DFT results

Sn2CuNiPd4 (Pmmm, #47), Pt substituting for Pd (site 1 of 3), 6.25% Pt doping
functional: DFT (LDA)
near-Fermi-level density of states (DOS, window half-width ≈ 0.4 eV): 0.403 states/eV per atom

Pb2IrNaO6 (R3, #146)
functional: DFT (LDA)
near-Fermi-level density of states (DOS, window half-width ≈ 0.4 eV): 0.387 states/eV per atom

A15 Mo3Si (Pm-3n), Pd substituting for Si, 25% Pd
functional: DFT (r2SCAN)
near-Fermi-level density of states (DOS, window half-width ≈ 0.4 eV): 0.511 states/eV per atom

TaNbMo2As8 (Pm)
functional: DFT (r2SCAN)
near-Fermi-level density of states (DOS, window half-width ≈ 0.4 eV): 0.330 states/eV per atom
formation energy referenced to the P2/m phases of NbMoAs4 and TaMoAs4: 0.007 meV per atom

La2Pd5P2 (P4/mmm)
functional: DFT (r2SCAN)
near-Fermi-level density of states (DOS, window half-width ≈ 0.4 eV): 0.284 states/eV per atom

WTaSSe3 (P-3m1, #164), Sb substituting for Se (site 2 of 3), substituted fraction x = 1/18
functional: r²SCAN+D3(BJ)
near-Fermi-level density of states (DOS, window half-width ≈ 0.4 eV): 0.348 states/eV per atom

Ca2Pt4GaSn3 (P-4m2), neutral Ca interstitial, 30-atom cell
functional: DFT-PBEsol
near-Fermi-level density of states (DOS, window half-width ≈ 0.4 eV): 0.416 states/eV per atom

PtRhYSi2 (Cmme, #67), Ca substituting for Y, substituted fraction x = 1/6
functional: hybrid DFT (HSE06)
near-Fermi-level density of states (DOS, window half-width ≈ 0.4 eV): 0.253 states/eV per atom

CoRh3La8 (R-3m, #166)
functional: DFT (r2SCAN)
near-Fermi-level density of states (DOS, window half-width ≈ 0.4 eV): 0.937 states/eV per atom

Zr3Mo3N4 (R32)
functional: MS-PBEl
near-Fermi-level density of states (DOS, window half-width ≈ 0.4 eV): 0.482 states/eV per atom

NiLaP (P63/mmc, #194)
functional: rVV10
near-Fermi-level density of states (DOS, window half-width ≈ 0.4 eV): 0.591 states/eV per atom

GaZnHf4 (P4/mcc, #124), Tl substituting for Ga, substituted fraction x = 1/4
functional: HSE12
near-Fermi-level density of states (DOS, window half-width ≈ 0.4 eV): 0.637 states/eV per atom